First-principles data

When a freestanding Hf0.5Zr0.5O2 membrane with (111) faces and 5 cation layers, derived from the polar oIII polymorph (Pca2_1) (polar axis along c, alternating Hf and Zr planes, 3 H2O adsorbed per 45 Å² surface cell on each side) is calculated with r²SCAN+rVV10 (remark: not checked against measurements), the average bond distance in metal layer 1 counting from the positively polarised surface is 2.120 Å, the average bond distance in metal layer 2 counting from the positively polarised surface is 2.125 Å, the average bond distance in metal layer 3 counting from the positively polarised surface is 2.130 Å, the average bond distance in metal layer 4 counting from the positively polarised surface is 2.128 Å and the average bond distance in metal layer 5 counting from the positively polarised surface is 2.135 Å.

When an isolated slab with 3 metal-atom layers built from bulk P21/c HfO2 in the (110) orientation (uncovered surfaces) is calculated with r²SCAN+rVV10 (remark: not checked against measurements; it may have no barrier to the lower form; only metastable), the average bond length in cation layer 1 from the surface with the higher vacuum level is 2.063 Å, the average bond length in cation layer 2 from the surface with the higher vacuum level is 2.130 Å and the average bond length in cation layer 3 from the surface with the higher vacuum level is 2.034 Å.

When a freestanding ZrO2 membrane with (101) faces and 8 cation layers, derived from the polar oIII polymorph (Pca2_1) (c as polar axis, positive polar surface decorated with F⁻ and negative one with H⁺, areal density 1 per 37 Å² each) is calculated with r²SCAN+rVV10 (remark: not checked against measurements), the average bond distance in metal layer 1 counting from the positively polarised surface is 2.074 Å, the average bond distance in metal layer 2 counting from the positively polarised surface is 2.169 Å, the average bond distance in metal layer 3 counting from the positively polarised surface is 2.160 Å, the average bond distance in metal layer 4 counting from the positively polarised surface is 2.151 Å, the average bond distance in metal layer 5 counting from the positively polarised surface is 2.150 Å and the average bond distance in metal layer 6 counting from the positively polarised surface is 2.148 Å.